Calculated properties

| crystal | case | functional | remark | result |
|---|---|---|---|---|
| dimerized Si(100) (2×1) with a monolayer of H, one on each dimer atom | surface Si atom (bonded to 3 Si, and to Si of the adsorbate; level with the adsorbate-free surface's top heavy atom) beside the adsorbed product of the step Si-H* + Si(OEt)4 → Si-Si(OEt)3* + EtOH, θ = 0.85 nm⁻² | PBEsol ΔSCF on r2SCAN+rVV10 geometries | its lab check passed, but had no case like this; the product may have lower forms | core-level Si 2p3/2 binding energy (from the vacuum level of the adsorbate-free surface, calibrated to one measured line) 104.00 eV; core-level Si 2p3/2 binding-energy shift (relative to the substrate's own line) 0.01 eV |
| amorphous SiO2 with 4.1 F per nm² | surface Si atom (bonded to F and 2 O, and to O of the adsorbate; 1.2 Å below the adsorbate-free surface's top heavy atom) beside reacted butanal (inserted into a surface Si-O bond), coverage 0.69 per nm² | r2SCAN ΔSCF on r2SCAN+rVV10 geometries | its lab check passed, but had no case like this; one small patch, and a learned potential made the glass; the surface is metastable, as it has a lower form; other products may be lower | core-level Si 2p3/2 binding energy (from the vacuum level of the adsorbate-free surface, calibrated to one measured line) 109.42 eV; core-level Si 2p3/2 binding-energy shift (relative to the substrate's own line) -0.08 eV; initial-state part of the Si 2p3/2 shift (relative to the substrate's own line) -0.29 eV; final-state (screening) part of the Si 2p3/2 shift (relative to the substrate's own line) 0.21 eV |
| bare NiSi(010), in the setting Pnma, whose b is the shortest axis | surface Si atom (bonded to 4 Ni and Si, and to C of the adsorbate; 0.2 Å above the adsorbate-free surface's top heavy atom) beside reacted AlMe2(OiPr) (split into C4H10AlO (on Ni and Si) and CH3 (on Si)), coverage 0.44 per nm² | RPBE ΔSCF on r2SCAN+rVV10 geometries | its lab check passed, but had no case like this; the thin slab distorts; the surface is metastable, as it has a lower form; other products may be lower | core-level Si 2p3/2 binding energy (from the Fermi level, calibrated to one measured line) 99.42 eV; core-level Si 2p3/2 binding-energy shift (relative to the substrate's own line) -0.26 eV |
| adsorbate-free CoSi₂(111) cut to expose an intact Si-Co-Si sandwich layer | surface Si atom (bonded to 3 Co and Si, and to Cl and Ti of the adsorbate; level with the adsorbate-free surface's top heavy atom) beside reacted TiCl4 (split into Cl3Ti (on Co and Si) and Cl (on Co and Si)), θ = 0.91 nm⁻² | RPBE ΔSCF on r2SCAN+rVV10 geometries | its lab check passed, but had no case like this; other products may be lower | core-level Si 2p3/2 binding energy (from the Fermi level, calibrated to one measured line) 99.68 eV; core-level Si 2p3/2 binding-energy shift (relative to the substrate's own line) 0.18 eV |